First-principles data

Formula; System; Functional; Remark; Free-surface segregation energy from an interstitial site in bulk CuAl2 (negative if bound) (solute on the Ti fracture surface) [eV]
interstitial F at the coincidence interface of Al-terminated θ-CuAl2(001) with Ti(0001); 1 solute per 1.08 nm², 3:15 surface unit cell match, twist angle 15°, Ti strain 0.1% and -3.6%; r2SCAN; "not checked against measurements; an idealized interface, with no sites tried inside the Ti; the partner has distorted; may depend strongly on the coverage; the host has moments that may be an artifact; the interface was relaxed in a higher electronic state; the conductor would break within itself first; the fracture surfaces are metastable"; -2.66